Calculated properties

According to r2SCAN, Zr2Ni2Cu2InAl (space group P-4m2) has an elastic stiffness constant C11 of 238 GPa, an elastic stiffness constant C12 of 83.6 GPa, an elastic stiffness constant C13 of 119 GPa, an elastic stiffness constant C33 of 203 GPa, an elastic stiffness constant C44 of 75.8 GPa and an elastic stiffness constant C66 of 40.4 GPa.
At the r2SCAN level, Pt3NiY4 (space group Pm, no. 6) shows an elastic stiffness constant C44 of 40.4 GPa, an elastic stiffness constant C55 of 33.3 GPa, an elastic stiffness constant C66 of 44.6 GPa, an elastic stiffness constant C15 of -3.9 GPa, an elastic stiffness constant C25 of 0.0 GPa and an elastic stiffness constant C35 of 2.6 GPa.
According to r2SCAN, GaAuZr (space group P6_3mc, no. 186) has an elastic stiffness constant C11 of 236 GPa, an elastic stiffness constant C12 of 118 GPa, an elastic stiffness constant C13 of 77.7 GPa, an elastic stiffness constant C33 of 183 GPa and an elastic stiffness constant C44 of 75.1 GPa.
According to r2SCAN+rVV10, C12H16Cu3N16O2 (space group C2/m, no. 12) has an elastic stiffness constant C11 of 67.8 GPa, an elastic stiffness constant C12 of 25.0 GPa, an elastic stiffness constant C13 of 18.6 GPa, an elastic stiffness constant C22 of 80.0 GPa, an elastic stiffness constant C23 of 50.1 GPa and an elastic stiffness constant C33 of 41.0 GPa.
According to r2SCAN, Sc2SrF8 (space group C2/m, no. 12) has an elastic stiffness constant C11 of 221 GPa, an elastic stiffness constant C12 of 61.9 GPa, an elastic stiffness constant C13 of 67.0 GPa, an elastic stiffness constant C22 of 214 GPa, an elastic stiffness constant C23 of 71.8 GPa and an elastic stiffness constant C33 of 183 GPa.
According to r2SCAN+rVV10, GeSbSe (space group C2/m, no. 12) has an elastic stiffness constant C44 of 20.4 GPa, an elastic stiffness constant C55 of 15.0 GPa, an elastic stiffness constant C66 of 8.2 GPa, an elastic stiffness constant C15 of 1.7 GPa, an elastic stiffness constant C25 of -3.0 GPa and an elastic stiffness constant C35 of 8.3 GPa.
According to r2SCAN, Pd2ThGe2 (space group I4/mmm, no. 139) has an elastic stiffness constant C11 of 192 GPa, an elastic stiffness constant C12 of 96.4 GPa, an elastic stiffness constant C13 of 119 GPa, an elastic stiffness constant C33 of 201 GPa, an elastic stiffness constant C44 of 60.4 GPa and an elastic stiffness constant C66 of 44.5 GPa.
At the r2SCAN level, SnV6Sb (space group Pm-3, no. 200) shows an elastic stiffness constant C11 of 336 GPa, an elastic stiffness constant C12 of 104 GPa and an elastic stiffness constant C44 of 47.2 GPa.
At the r2SCAN+rVV10 level, SnMnCu2Te4 (space group I-42m, no. 121) shows an elastic stiffness constant C11 of 66.1 GPa, an elastic stiffness constant C12 of 43.4 GPa, an elastic stiffness constant C13 of 42.8 GPa, an elastic stiffness constant C33 of 70.1 GPa, an elastic stiffness constant C44 of 25.5 GPa and an elastic stiffness constant C66 of 28.0 GPa.
According to r2SCAN, Sr2Ir2In3Sn (space group Cm) has an elastic stiffness constant C44 of 60.5 GPa, an elastic stiffness constant C55 of 32.3 GPa, an elastic stiffness constant C66 of 29.6 GPa, an elastic stiffness constant C15 of 0.2 GPa, an elastic stiffness constant C25 of 1.7 GPa and an elastic stiffness constant C35 of -0.2 GPa.
According to r2SCAN, VNi5 (space group Cmmm) has an elastic stiffness constant C11 of 308 GPa, an elastic stiffness constant C12 of 206 GPa, an elastic stiffness constant C13 of 195 GPa, an elastic stiffness constant C22 of 282 GPa, an elastic stiffness constant C23 of 190 GPa and an elastic stiffness constant C33 of 311 GPa.
At the r2SCAN level, Ni2La3Si2N3 (space group I4/mmm, no. 139) shows an elastic stiffness constant C11 of 216 GPa, an elastic stiffness constant C12 of 96.9 GPa, an elastic stiffness constant C13 of 99.3 GPa, an elastic stiffness constant C33 of 292 GPa, an elastic stiffness constant C44 of 75.1 GPa and an elastic stiffness constant C66 of 71.6 GPa.
According to r2SCAN, Sr5Si3 (space group I4/mcm, no. 140) has an elastic stiffness constant C11 of 67.1 GPa, an elastic stiffness constant C12 of 16.3 GPa, an elastic stiffness constant C13 of 22.2 GPa, an elastic stiffness constant C33 of 51.4 GPa, an elastic stiffness constant C44 of 24.2 GPa and an elastic stiffness constant C66 of 32.1 GPa.
According to r2SCAN, Y2GeAs (space group Cmcm, no. 63) has an elastic stiffness constant C44 of 31.8 GPa, an elastic stiffness constant C55 of 89.9 GPa and an elastic stiffness constant C66 of 47.5 GPa.
According to r2SCAN, GaAg3Ba (space group Fmm2, no. 42) has an elastic stiffness constant C11 of 59.7 GPa, an elastic stiffness constant C12 of 58.0 GPa, an elastic stiffness constant C13 of 46.2 GPa, an elastic stiffness constant C22 of 59.0 GPa, an elastic stiffness constant C23 of 47.4 GPa and an elastic stiffness constant C33 of 77.2 GPa.
According to r2SCAN, Sr2PdInO6 (space group P21/c) has an elastic stiffness constant C46 of 2.2 GPa.
At the r2SCAN level, Ba3Au2Ge4 (space group C2/m) shows an elastic stiffness constant C46 of -1.9 GPa.
According to r2SCAN, Rh5Zn6 (space group Immm) has an elastic stiffness constant C44 of 78.4 GPa, an elastic stiffness constant C55 of 38.8 GPa and an elastic stiffness constant C66 of 82.7 GPa.
At the r2SCAN level, Rh7Ba3P2 (space group R-3m, no. 166) shows an elastic stiffness constant C11 of 150 GPa, an elastic stiffness constant C12 of 48.1 GPa, an elastic stiffness constant C13 of 74.0 GPa, an elastic stiffness constant C33 of 184 GPa, an elastic stiffness constant C44 of 31.3 GPa and an elastic stiffness constant C14 of 5.1 GPa.
According to r2SCAN+rVV10, Ni3PtTe8 (space group C2/m) has an elastic stiffness constant C46 of 10.3 GPa.
At the r2SCAN level, Sn2InPt2PdY3 (space group Amm2, no. 38) shows an elastic stiffness constant C44 of 54.7 GPa, an elastic stiffness constant C55 of 64.7 GPa and an elastic stiffness constant C66 of 65.5 GPa.
At the r2SCAN level, ScTaNi2Pt4 (space group Pmm2) shows an elastic stiffness constant C11 of 345 GPa, an elastic stiffness constant C12 of 136 GPa, an elastic stiffness constant C13 of 171 GPa, an elastic stiffness constant C22 of 393 GPa, an elastic stiffness constant C23 of 146 GPa and an elastic stiffness constant C33 of 323 GPa.
At the r2SCAN level, K2Se2O7 (space group C2/c) shows an elastic stiffness constant C46 of -2.1 GPa.
According to r2SCAN, Ti3WZn2 (space group P4/mmm) has an elastic stiffness constant C11 of 191 GPa, an elastic stiffness constant C12 of 125 GPa, an elastic stiffness constant C13 of 104 GPa, an elastic stiffness constant C33 of 162 GPa, an elastic stiffness constant C44 of 77.7 GPa and an elastic stiffness constant C66 of 86.1 GPa.